DFT results

compound, symmetry, system, functional, remark, result
α-Al2O3, R-3c, "Ge on Al's site next to Zr on Al's site, charge 0", DFT-r2SCAN, such values missed their lab check, initial-state O 1s binding-energy shift from the perfect crystal (mean over 3 atoms 1.9 Å from the defect's centre) -0.61 eV; initial-state O 1s binding-energy shift from the perfect crystal (mean over 3 atoms 2.6 Å from the defect's centre) 0.68 eV; initial-state O 1s binding-energy shift from the perfect crystal (mean over 3 atoms 3.0 Å from the defect's centre) -0.16 eV
monoclinic ZrO2, P21/c, "C on O's site next to Ga on Zr's site, charge +3, on the O site with 3 Zr at 2.05 to 2.16 Å", DFT-r2SCAN, such values missed their lab check, initial-state O 1s binding-energy shift from the perfect crystal (one atom 3.1 Å from the defect's centre) 0.85 eV; initial-state O 1s binding-energy shift from the perfect crystal (one atom 3.4 Å from the defect's centre) 0.53 eV; initial-state O 1s binding-energy shift from the perfect crystal (one atom 3.8 Å from the defect's centre) 0.55 eV; initial-state O 1s binding-energy shift from the perfect crystal (one atom 3.9 Å from the defect's centre) 0.64 eV; initial-state O 1s binding-energy shift from the perfect crystal (one atom 4.0 Å from the defect's centre) 0.46 eV; initial-state O 1s binding-energy shift from the perfect crystal (one atom 4.2 Å from the defect's centre) 0.81 eV
ordered Hf0.5Zr0.5O2, "Pc, #7", "Hf-site Mg paired with Hf-site Sc, ferroelectric orthorhombic phase with alternating (001) planes of Hf and Zr, q = -1", DFT-r2SCAN, such values missed their lab check, "initial-state O 1s binding-energy shift from the perfect crystal (mean over 2 atoms 3.0 Å from the defect's centre) -0.50 eV; initial-state O 1s binding-energy shift from the perfect crystal (one atom 3.1 Å from the defect's centre) -0.15 eV; initial-state O 1s binding-energy shift from the perfect crystal (one atom 3.8 Å from the defect's centre) -0.56 eV; initial-state O 1s binding-energy shift from the perfect crystal (one atom 4.0 Å from the defect's centre, the lower in value of 2 sorts there) -0.34 eV; initial-state O 1s binding-energy shift from the perfect crystal (one atom 4.0 Å from the defect's centre, the higher in value of 2 sorts there) -0.19 eV; initial-state O 1s binding-energy shift from the perfect crystal (one atom 4.1 Å from the defect's centre) -0.50 eV"
monoclinic HfO2, -, "O-site S paired with Hf-site Sn, O site (3 × Hf, 2.04–2.14 Å), q = +2", DFT-r2SCAN, such values missed their lab check, "initial-state O 1s binding-energy shift from the perfect crystal (one atom 3.2 Å from the defect's centre) 0.56 eV; initial-state O 1s binding-energy shift from the perfect crystal (one atom 3.3 Å from the defect's centre) 0.36 eV; initial-state O 1s binding-energy shift from the perfect crystal (one atom 3.7 Å from the defect's centre) 0.69 eV; initial-state O 1s binding-energy shift from the perfect crystal (one atom 3.8 Å from the defect's centre, the lower in value of 2 sorts there) 0.35 eV; initial-state O 1s binding-energy shift from the perfect crystal (one atom 3.8 Å from the defect's centre, the higher in value of 2 sorts there) 0.62 eV; initial-state O 1s binding-energy shift from the perfect crystal (one atom 4.1 Å from the defect's centre) 0.36 eV"
rhombohedral perovskite LaAlO3, -, "Al-site Hf paired with H at an interstitial site, defect charge of 0", DFT-r2SCAN, such values missed their lab check, initial-state O 1s binding-energy shift from the perfect crystal (mean over 2 atoms 4.3 Å from the defect's centre) -0.25 eV
bixbyite In2O3, Ia-3, "Mo on In's site next to Zn on In's site, charge +2, on the In site with 6 O at 2.13 to 2.23 Å", DFT-r2SCAN, such values missed their lab check, initial-state O 1s binding-energy shift from the perfect crystal (one atom 1.4 Å from the defect's centre) 1.93 eV; initial-state O 1s binding-energy shift from the perfect crystal (one atom 1.6 Å from the defect's centre) 1.03 eV; initial-state O 1s binding-energy shift from the perfect crystal (one atom 2.5 Å from the defect's centre) 1.73 eV; initial-state O 1s binding-energy shift from the perfect crystal (one atom 2.6 Å from the defect's centre) 0.58 eV; initial-state O 1s binding-energy shift from the perfect crystal (one atom 2.7 Å from the defect's centre) 0.60 eV; initial-state O 1s binding-energy shift from the perfect crystal (one atom 2.9 Å from the defect's centre) 0.61 eV
hafnon (HfSiO4), -, "Si-site P paired with a vacancy on the Hf sublattice, defect charge of -1", DFT-r2SCAN, such values missed their lab check, "initial-state O 1s binding-energy shift from the perfect crystal (one atom 0.6 Å from the defect's centre) -0.48 eV; initial-state O 1s binding-energy shift from the perfect crystal (one atom 2.6 Å from the defect's centre) -1.31 eV; initial-state O 1s binding-energy shift from the perfect crystal (mean over 2 atoms 2.7 Å from the defect's centre) 0.56 eV; initial-state O 1s binding-energy shift from the perfect crystal (one atom 2.8 Å from the defect's centre) 2.25 eV; initial-state O 1s binding-energy shift from the perfect crystal (one atom 2.9 Å from the defect's centre, the 3rd highest in value of 3 sorts there) -1.53 eV; initial-state O 1s binding-energy shift from the perfect crystal (one atom 2.9 Å from the defect's centre, the 2nd highest in value of 3 sorts there) -1.32 eV"
cubic Y2O3, -, "Y-site Al paired with O-site N, Y site (6 × O, 2.25–2.33 Å), q = -1", DFT-r2SCAN, such values missed their lab check, initial-state O 1s binding-energy shift from the perfect crystal (one atom 5.0 Å from the defect's centre) -0.45 eV; initial-state O 1s binding-energy shift from the perfect crystal (one atom 5.1 Å from the defect's centre) -0.41 eV
hexagonal GeO2, -, "Ge-site Y paired with Ge-site Y, defect charge of 0", DFT-r2SCAN, such values missed their lab check, "initial-state O 1s binding-energy shift from the perfect crystal (one atom 4.1 Å from the defect's centre, the higher in value of 2 sorts there) -1.60 eV; initial-state Ge 2p binding-energy shift from the perfect crystal (one atom 4.9 Å from the defect's centre) 0.24 eV"
beta-Ga2O3, -, "Ga-site Pb, Ga site (6 × O, 1.94–2.07 Å), q = -1", DFT-r2SCAN, such values missed their lab check, "initial-state O 1s binding-energy shift from the perfect crystal (one atom 2.3 Å from the defect's centre, the lower in value of 2 sorts there) -1.13 eV; initial-state O 1s binding-energy shift from the perfect crystal (one atom 2.3 Å from the defect's centre, the higher in value of 2 sorts there) -1.00 eV; initial-state O 1s binding-energy shift from the perfect crystal (one atom 2.4 Å from the defect's centre, the lower in value of 2 sorts there) -0.99 eV; initial-state O 1s binding-energy shift from the perfect crystal (one atom 2.4 Å from the defect's centre, the higher in value of 2 sorts there) -0.74 eV; initial-state O 1s binding-energy shift from the perfect crystal (mean over 2 atoms 2.5 Å from the defect's centre) -0.68 eV; initial-state O 1s binding-energy shift from the perfect crystal (one atom 3.0 Å from the defect's centre) 0.12 eV"
wurtzite BeO, "P6_3mc, #186", "Be-site B, defect charge of -3", DFT-r2SCAN, such values missed their lab check, initial-state O 1s binding-energy shift from the perfect crystal (one atom 4.4 Å from the defect's centre) -2.71 eV; initial-state O 1s binding-energy shift from the perfect crystal (one atom 5.0 Å from the defect's centre) -2.50 eV
tetragonal SrTiO3, I4/mcm, "Na on Sr's site next to interstitial H, charge 0", DFT-r2SCAN, such values missed their lab check, "initial-state O 1s binding-energy shift from the perfect crystal (one atom 1.9 Å from the defect's centre) 1.22 eV; initial-state O 1s binding-energy shift from the perfect crystal (mean over 2 atoms 2.6 Å from the defect's centre, the lower in value of 2 sorts there) 0.06 eV; initial-state O 1s binding-energy shift from the perfect crystal (one atom 2.6 Å from the defect's centre, the higher in value of 2 sorts there) 0.15 eV; initial-state O 1s binding-energy shift from the perfect crystal (one atom 2.7 Å from the defect's centre) -0.01 eV; initial-state O 1s binding-energy shift from the perfect crystal (mean over 2 atoms 3.0 Å from the defect's centre) 0.04 eV; initial-state O 1s binding-energy shift from the perfect crystal (one atom 3.1 Å from the defect's centre) 0.03 eV"
hexagonal La2O3, "P-3m1, #164", "La-site Y paired with a vacancy on the O sublattice, defect charge -2, at the O position coordinated by 6 lanthanum atoms at 2.73 Å", DFT-r2SCAN, such values missed their lab check, initial-state O 1s binding-energy shift from the perfect crystal (one atom 4.2 Å from the defect's centre) -0.16 eV; initial-state O 1s binding-energy shift from the perfect crystal (one atom 4.3 Å from the defect's centre) -0.17 eV